Calculated properties

According to DFT (PBEsol), Cu2GaAl2 in P-3m1 has an in-plane ρλ product of 9.617 10⁻¹⁶ Ω m², a ρλ product along [001] of 14.01 10⁻¹⁶ Ω m², a Poisson's ratio (Voigt–Reuss–Hill average) of 0.355, a polycrystalline longitudinal sound velocity of 5.220 km/s, a speed of sound (shear waves, polycrystal) of 2.473 km/s and a Debye temperature (elastic) of 339.5 K.

According to DFT (r2SCAN), PtNiAl$_{2}$ in No. 123 has an in-plane ρλ product of 8.266 10⁻¹⁶ Ω m², a ρλ product along [001] of 8.677 10⁻¹⁶ Ω m² and an energy difference ΔE with respect to the Fm-3m phase of 22.91 meV atom⁻¹.

At the DFT (r2SCAN) level, VMo2 in P-3m1 shows an in-plane ρλ product of 8.450 10⁻¹⁶ Ω m² and a ρλ product along [001] of 6.576 10⁻¹⁶ Ω m².

At the DFT (PBEsol) level, Ti$_{3}$MoRh$_{2}$ in No. 123 shows an in-plane ρλ product of 11.00 10⁻¹⁶ Ω m², a ρλ product along [001] of 19.00 10⁻¹⁶ Ω m², a Poisson's ratio (Voigt–Reuss–Hill average) of 0.367, a polycrystalline longitudinal sound velocity of 5.770 km/s, a speed of sound (shear waves, polycrystal) of 2.646 km/s and a Debye temperature (elastic) of 362.3 K.